DFT results

Compound & Symmetry & System & Theory & Remark & Result & experimental value \\
\hline
In2Al3P5 & R3m & (11-20) surface, 6.0 Å film & r2SCAN & - & calculated band-gap energy 0.88 eV & - \\
CdMg2Zn2O5 & C2, No. 5 & - & N12 & - & cell volume per atom 12.4 Å3/atom & - \\
ZrVO4F & C2/m & neutral Zr-on-V antisite, 28-atom cell, from the pure elements & LDA & doubtful: it includes the strain energy of another functional's geometry & E_form 0.48 eV & - \\
AgBC4N4 & P-43m, No. 215 & Te on the Ag site, 1 in 4 & r2SCAN & - & calculated largest gap near EF 1.906 eV; calculated occupied-unoccupied gap 1.100 eV & - \\
(100) Ga2AsSb surface & P2_1, No. 4 & 11.4 Å film & PET-OMAD-S (machine-learned potential) & - & E_surf 0.44 J m-2 & - \\
Pb6SnTe7 & R-3, No. 148 & P on the Te site (next to 5 Pb and 1 Sn), 1 in 14 & r2SCAN & doubtful: the cells may differ in a second way, such as a distortion that only some of them made, so their differences needn't come from the stated change & calculated largest gap near EF 0.826 eV & - \\
Ag4Cu5 & - & thin (001)-oriented layer, about 12 Å thick ({531} on the underlying cubic axes) & PBEsol & - & calculated band-gap energy 0.00 eV & - \\
Mg4Ag5AuInHg & P2/m & - & r2SCAN & - & crystal density 8.649 g/cc; average nearest-neighbor distance ⟨dNN⟩ 2.843 Å; a-axis length 5.823 Å; b 4.654 Å; c lattice constant 8.140 Å; conventional-cell β 90.85 degrees & - \\
zinc-blende ScN & F-43m, No. 216 & - & HSE06 & - & a-axis length 4.874 Å; crystal density 3.383 g/cc; average nearest-neighbor distance ⟨dNN⟩ 2.110 Å; mean interatomic distance between scandium and its 4 nearest neighbouring atoms 2.110 Å & ScN (Fm-3m): density 4.298 g/cm³ (X-ray) \\
CaYSn2 & P4/mmm, No. 123 & La on the Y site, 10% La & r2SCAN+SOC & - & DOS within ~0.4 eV of EF 0.574 states/eV per atom & - \\
Mn3N & - & thin (11-20)-oriented layer, about 8 Å thick, with Fe for the outermost Mn & PBEsol+DMFT & - & calculated band-gap energy 0.00 eV & - \\
Pd6Cu2Ge & P-62m & - & vdW-DF2 & - & DOS within ~0.4 eV of EF 0.561 states/eV per atom & - \\
Fe8Ga & I4/mmm, No. 139 & neutral Ga on the Fe site (14-fold site), 27-atom cell & HSE06 & - & DOS within ~0.4 eV of EF 0.353 states/eV per atom; degree of spin polarisation around EF -35.14 %; total magnetization of the cell 63.82 μ_B; maximum local spin moment 3.025 μ_B & - \\
CsLiCdTe2 & I-4m2, No. 119 & Rb on the Cs site, 1 in 9 & vdW-DF2 & - & calculated largest gap near EF 1.399 eV; calculated occupied-unoccupied gap 1.399 eV & - \\
Ni2Cu3Al3 & P-62m, No. 189 & neutral interstitial C atom, 24-atom cell, from the pure elements & PBEsol & - & E_form 2.18 eV & - \\
BaIrNiSi2 & I-4m2, No. 119 & Co on the Ni site, 1 in 5 & PBEsol & - & DOS within ~0.4 eV of EF 0.536 states/eV per atom & - \\
Heusler TiCu2Al & - & Ge on the Ti site, 1 in 8 & r2SCAN & - & a-axis length 5.988 Å; average nearest-neighbor distance at the 8-coordinate dopant site 2.548 Å; relative change in volume per atom 0.361 % & - \\
Na2TlInS4 & P2/m, No. 10 & Cd on the Tl site, 1 in 4 & DD-r2SCANH & doubtful: the k-mesh, or the interpolation on it, may be too coarse & calculated largest gap near EF 1.269 eV; calculated occupied-unoccupied gap 0.058 eV & - \\
Zr3Pd3NiAs4 & Pm, No. 6 & neutral Ni on the Zr site (next to 5 As, 1 Ni and 4 Pd), 33-atom cell & HSE06 & - & DOS within ~0.4 eV of EF 0.284 states/eV per atom & - \\
LiSr2Fe2N3 & C2/c, No. 15 & - & PBEsol & - & DOS within ~0.4 eV of EF 0.439 states/eV per atom; maximum local spin moment 1.655 μ_B & - \\
(100) La5P4As surface & Immm, No. 71 & 8.5 Å film & r2SCAN+SOC & - & calculated minimum direct band gap 0.468 eV & - \\
(010) NiAuZn3 surface & P2_1/m, No. 11 & 7.3 Å film & r2SCAN & - & average nearest-neighbor distance ⟨dNN⟩ 2.507 Å; film thickness (nucleus to nucleus) 5.601 Å; shortest interatomic contact 2.441 Å & - \\
CaCl2 & - & thin (101)-oriented layer, about 14 Å thick, with F for the outermost Cl & PBEsol & - & average nearest-neighbor distance ⟨dNN⟩ 2.520 Å; thickness between the outermost atoms 11.04 Å; substituent–host NN distance in the slab 2.201 Å & - \\
Y3CuGeS7 & P6_3, No. 173 & Cl on the S site (site 2 of 3), 1 in 28 & PET-OMat-S+D3(BJ) (machine-learned potential) & - & energy of substitution -0.18 eV & - \\